crystal	symmetry	system	theory	remark	result
CsCl-type AlPd	-	(110) slab, 4.4 Å thin film	DFT-PBE	-	D(E) averaged from about 0.2 eV below to about 0.2 eV above E$_F$ 0.496 states/eV per atom
monoclinic CoCu$_5$	P2/m	(001) slab, 18.5 Å thin film	DFT-PBEsol	-	D(E) averaged from about 0.2 eV below to about 0.2 eV above E$_F$ 0.649 states/eV per atom; spin polarisation in the vicinity of the Fermi level -45.81 %; largest atomic spin magnetic moment 1.373 μB
rhombohedral NbSe$_2$ (niobium(IV) selenide)	R$\bar{3}$m	-	PBE+D3(BJ)	-	D(E) averaged from about 0.2 eV below to about 0.2 eV above E$_F$ 0.587 states/eV per atom; ⟨v$_F$⟩ 4.772 10⁵ m/s
monoclinic CN$_3$Ti$_4$	C2/m	-	DFT-PBEsol	-	D(E) averaged from about 0.2 eV below to about 0.2 eV above E$_F$ 0.359 states/eV per atom
Fe2Ni3	C2/m	(100) surface, 7.2 Å film	DFT-PBE	-	D(E) averaged from about 0.2 eV below to about 0.2 eV above E$_F$ 1.127 states/eV per atom; spin polarisation in the vicinity of the Fermi level -71.77 %; largest atomic spin magnetic moment 2.834 μB
orthorhombic tungsten(IV) telluride	-	isolated sheet, 1 ML	DFT-PBEsol	-	D(E) averaged from about 0.2 eV below to about 0.2 eV above E$_F$ 0.174 states/eV per atom
tetragonal ordered Zr$_{0.5}$Ti$_{0.5}$S	P4mm	(110) slab, 9.8 Å thin film	DFT-PBEsol	-	D(E) averaged from about 0.2 eV below to about 0.2 eV above E$_F$ 0.732 states/eV per atom
monoclinic FeS$_4$Ti$_2$	C2/m	(001) slab, 5.0 Å thin film	DFT (LDA)	doubtful	D(E) averaged from about 0.2 eV below to about 0.2 eV above E$_F$ 0.693 states/eV per atom
TaAl$_3$ (tantalum trialuminide)	-	slab model of the (100) surface, ~8 Å thick	DFT-PBEsol	-	D(E) averaged from about 0.2 eV below to about 0.2 eV above E$_F$ 0.515 states/eV per atom
MoP	P-6m2	-	DFT-PBE	-	D(E) averaged from about 0.2 eV below to about 0.2 eV above E$_F$ 0.386 states/eV per atom; ⟨v$_F$⟩ 6.254 10⁵ m/s
monoclinic Ge$_4$Mo$_2$Si$_2$W	C2/m	-	DFT-PBE	-	D(E) averaged from about 0.2 eV below to about 0.2 eV above E$_F$ 0.161 states/eV per atom
cubic AgLi$_3$	Fm$\bar{3}$m	(110) slab, 9.1 Å thin film	PBE+D4	doubtful	D(E) averaged from about 0.2 eV below to about 0.2 eV above E$_F$ 0.385 states/eV per atom
CdIn2	-	(001) film, about 8 Å thick ({111} on the underlying cubic axes)	DFT-r2SCAN	doubtful: the k-mesh, or the interpolation on it, may be too coarse	D(E) averaged from about 0.2 eV below to about 0.2 eV above E$_F$ 0.622 states/eV per atom
monoclinic Bi$_2$Pd	-	(001) slab, 11.2 Å thin film	DFT-r2SCAN	doubtful	D(E) averaged from about 0.2 eV below to about 0.2 eV above E$_F$ 0.480 states/eV per atom
lautite (CuAsS)	Pnma	(010) surface, 3.8 Å film	DFT-r2SCAN	-	D(E) averaged from about 0.2 eV below to about 0.2 eV above E$_F$ 0.165 states/eV per atom
SnCuS2	P4mm	sheet, 1 layer	DFT (LDA)	doubtful	D(E) averaged from about 0.2 eV below to about 0.2 eV above E$_F$ 0.276 states/eV per atom
α-elemental tin	Fd$\bar{3}$m	-	PBEsol+D3(BJ)	doubtful	D(E) averaged from about 0.2 eV below to about 0.2 eV above E$_F$ 0.094 states/eV per atom
Fe2Co	-	(001) film, about 12 Å thick ({110} on the underlying cubic axes)	DFT-PBE	-	D(E) averaged from about 0.2 eV below to about 0.2 eV above E$_F$ 0.793 states/eV per atom; spin polarisation in the vicinity of the Fermi level -55.55 %; largest atomic spin magnetic moment 2.703 μB
monoclinic MgPb	C2/m	(001) slab, 10.7 Å thin film	DFT-PBE	-	D(E) averaged from about 0.2 eV below to about 0.2 eV above E$_F$ 0.506 states/eV per atom
Fe (elemental iron)	-	slab model of the (001) surface, ~10 Å thick	DFT-PBEsol	-	D(E) averaged from about 0.2 eV below to about 0.2 eV above E$_F$ 1.179 states/eV per atom; spin polarisation in the vicinity of the Fermi level -14.21 %; largest atomic spin magnetic moment 2.951 μB
LiMg2Ga	Fm-3m	(110) surface, 4.6 Å film	DFT-r2SCAN	doubtful	D(E) averaged from about 0.2 eV below to about 0.2 eV above E$_F$ 0.251 states/eV per atom
tetragonal LaP$_4$Y$_3$	I4/mmm	(100) slab, 14.4 Å thin film	DFT-PBE	doubtful	D(E) averaged from about 0.2 eV below to about 0.2 eV above E$_F$ 0.070 states/eV per atom
TaNb	Cmmm	-	optB88-vdW	-	D(E) averaged from about 0.2 eV below to about 0.2 eV above E$_F$ 1.396 states/eV per atom; ⟨v$_F$⟩ 5.419 10⁵ m/s
InSbTe3	R3m	sheet, 3 layers	PBE+D3	doubtful	D(E) averaged from about 0.2 eV below to about 0.2 eV above E$_F$ 0.145 states/eV per atom